HSE gives triclinic Nb4GeSe8 (P-1) a density of states within about 0.4 eV of the Fermi level of 0.391 states/eV per atom.